Calculated properties

Crystal; Space group; System; Theory; Remark; Result
palladium nickel germanide PdNi2Ge4; R-3m, no. 166; biaxially strained by +1.5% in the (0001) plane; AM05; -; N(E) within ~0.2 eV of EF 0.349 states/eV per atom
Sr2CuO2Cl; R-3m, no. 166; cell parameters taken from Sr2CuO2Br; r2SCAN meta-GGA; -; "average nearest-neighbor distance ⟨dNN⟩ 2.258 Å; average distance from the Cl site to its 6 nearest neighbors 3.227 Å"
Ag-In compound Ag3In; P-6m2, no. 187; -; r2SCAN meta-GGA; -; "density ρ 9.650 g/cc; average nearest-neighbor distance ⟨dNN⟩ 2.901 Å; a-axis lattice constant 3.052 Å; cell length c 9.351 Å; average distance from the In site to its 12 nearest neighbors 3.017 Å"
Be4Te3Se; Amm2; +2% biaxial strain in the (010) plane; HSE06 hybrid DFT; -; "calculated minimum direct energy gap 2.456 eV; energy relative to the unstrained structure 5.844 meV/atom; avg. in-plane stress (+ = tension) 2.086 GPa"
strontium aluminum sulfide SrAl2S4; I422, no. 97; biaxially strained by -1.6% in the (110) plane; PBEsol+D3(BJ); without LO-TO splitting; top zone-centre optical mode 536 cm⁻¹
ThOHI; R-3m, no. 166; -; HSE06+D3(BJ); -; bulk modulus 54 GPa
ordered Ga0.5Al0.5N; P3m1, no. 156; -; HSE06 hybrid DFT; -; calculated electronic band gap 4.2 eV
Hg3CdSeTe3; Pmm2; -; HSE06 hybrid DFT; -; calculated minimum direct energy gap 0.187 eV
La-Y-Ga-In compound LaYGaIn; F-43m, no. 216; -; HSE06 hybrid DFT; -; lowest zone-centre optic mode frequency (negative when imaginary) 119.1 cm⁻¹
Ir-Zn compound Ir3Zn; Pmmm, no. 47; -; r2SCAN meta-GGA; -; volume per atom 14 Å³ per atom
beryllium cadmium zinc sulfide BeCdZn2S4; R3m, no. 160; +3% biaxial strain parallel to (0001), zero out-of-plane strain; DSH; -; calculated electronic band gap 3.4 eV
magnesium indium aluminum oxide MgInAlO4; R3m, no. 160; -1% [0001] uniaxial strain; GGA-PBEsol; -; volume per atom 11 Å³ per atom